Calculated properties

optB88-vdW//r2SCAN+rVV10 run on bare Cu(111), reaction [C2H5S]* + Ru(tmm)(CO)3 → [C2H5S]Ru(tmm)(CO)2* + CO (Ru(tmm)(CO)3 = tricarbonyl(trimethylenemethane)ruthenium) at a full inhibitor layer of ethanethiol (bound by EtSH → C2H5S* + ½ H2; 6.1 per nm²), 1.48 nm² cell (remark: not checked against measurements; from a constrained structure, not a true saddle; other bonds change too; the true top may be higher) finished: transition-state energy relative to the separated reactants = 1.94 eV, ΔE‡ (from the adsorbed state) = 2.35 eV
optB88-vdW//r2SCAN+rVV10 run on (3 NH2 + 1 NH3) per 4 top Al atoms on AlN(0001), reaction N-H* + Mo(C6H6)2 → N-Mo(C6H6)(C6H6·H)*, 1.00 nm² supercell (remark: r2SCAN+rVV10 missed its lab check on barriers; a lower path may exist; a structure isn't fully relaxed; the polar slab has an unscreened field) finished: transition-state energy relative to the separated reactants = 2.65 eV
rev-vdW-DF2//r2SCAN+rVV10 run on clean (110) facet of W, reaction MoO2Cl2 → MoO2Cl* + Cl* at a full inhibitor layer of acetic acid (bound by AcOH → C2H3O2* + ½ H2; 7.4 per nm²), 1.48 nm² supercell (remark: not checked against measurements; from a constrained structure, not a true saddle; the inhibitors move aside, over an unknown barrier) finished: transition-state energy relative to the separated reactants = 1.06 eV
ωB97M-V//r2SCAN+rVV10 run on a-SiO2 with an OH site density of 4.1 sites/nm², reaction [C2H3O2]* + Mo(NtBu)2(NMe2)2 → NMe2* + [C2H3O2]Mo(NtBu)2(NMe2) (Mo(NtBu)2(NMe2)2 = bis(tert-butylimido)bis(dimethylamido)molybdenum) at a full inhibitor layer of acetic acid (bound by AcOH + OH* → C2H3O2* + H2O; 3.4 per nm²), 1.45 nm² supercell (remark: not checked against measurements; from a constrained structure, not a true saddle; one patch of a glass that a learned potential made; the slab has a lower form) finished: transition-state energy relative to the separated reactants = 0.17 eV, ΔE‡ (from the adsorbed state) = 1.15 eV
r2SCAN on r2SCAN+rVV10 geometries run on amorphous SiBCN with 8% H (modelled as Si28B24N54C8H10), reaction B-C + H2 → B-H + H-C of one molecule with one B-C bond, at one 1.61 Å bond picked as typical, with the attacked B bonded to 2 N and 1 C, and the leaving C to 1 B and 3 Si at angles of 102°, 110° and 132° to the bond (remark: barely checked against measurements; the glass is a bond-switching model; other bonds change too; this glass's gap and easiest reactions may be those of defects; probably about 0.2 eV too low, to judge by coupled cluster on molecules) finished: ETS (vs. free gas + empty glass) = 2.19 eV, ETS − E(lowest state of the molecule beside the bond) = 2.25 eV
rev-vdW-DF2//r2SCAN+rVV10 run on a-Si3N4 slab terminated by NH2 (4.3 nm⁻²) and NH (4.3 nm⁻²), reaction N-H* + HfCp(NMe2)3 → N-Hf(C5H5)(NMe2)2* + HNMe2 (HfCp(NMe2)3 = (cyclopentadienyl)tris(dimethylamido)hafnium) at a full inhibitor layer of butanoic acid (bound by nPrCOOH + NH2* → C4H7O2* + NH3; 4.3 per nm²), 1.16 nm² supercell (remark: not checked against measurements; from a constrained structure, not a true saddle; its edge-sharing tetrahedra may be unusually reactive; one patch of a glass that a learned potential made; the slab has a lower form) finished: transition-state energy relative to the separated reactants = 5.10 eV, ΔE‡ (from the adsorbed state) = 5.88 eV, ΔETS, inhibited minus uninhibited surface, each at its best site = 5.40 eV
optB88-vdW//r2SCAN+rVV10 run on bare Mo(110), reaction Mo(PhEt)2 → Mo(PhEt)* + PhEt* (Mo(PhEt)2 = bis(ethylbenzene)molybdenum) at a full inhibitor layer of 3-hexyne (bound by hexyne → C6H9* + ½ H2; 3.3 per nm²), 1.54 nm² cell (remark: not checked against measurements; a structure isn't fully relaxed; a surface atom is drawn up, over an unknown barrier; from a constrained structure, not a true saddle; its electronic state is in doubt; the inhibitors move aside, over an unknown barrier) finished: transition-state energy relative to the separated reactants = 7.84 eV, ΔETS, inhibited minus uninhibited surface, each at its best site = 10.77 eV
rev-vdW-DF2//r2SCAN+rVV10 run on clean (0001) facet of Ru, reaction Hf(NMe2)4 → Hf(NMe2)3* + NMe2* (Hf(NMe2)4 = tetrakis(dimethylamido)hafnium) at a full inhibitor layer of iodoethane (bound by EtI → C2H4* + I* + ½ H2; 2.5 per nm²), 1.57 nm² supercell (remark: not checked against measurements; from a constrained structure, not a true saddle; the inhibitors move aside, over an unknown barrier) finished: transition-state energy relative to the separated reactants = 1.30 eV, ΔE‡ (from the adsorbed state) = 2.11 eV, ΔETS, inhibited minus uninhibited surface, each at its best site = 3.86 eV